Formula	Case	Method	Remark	Initial-state O 1s binding-energy shift (relative to its element's mean in the defect-free film) [eV]	Initial-state O 1s binding-energy shift (relative to the same atom without the defect) [eV]
non-crystalline InGaZnO4	O atom (bonded to 1 In and 2 Ga; 2.57 Å from the defect) at an O vacancy holding one H (charge -1; as H on metal; the missing O was bonded to 1 In, 1 Ga and 2 Zn; nearest metals Ga at 1.7 Å, Zn at 2.0 Å, Zn at 2.4 Å, In at 3.1 Å and Ga at 3.2 Å)	r2SCAN meta-GGA	not checked against measurements; a learned potential made the glass; it may ionize in a larger cell; metals trap two of the electrons, and in HSE06 such forms are almost never as stable as charge +1; without the cell's charged background, about 0.2 eV higher per unit of positive charge; with the core hole its sign may differ	-0.26	0.02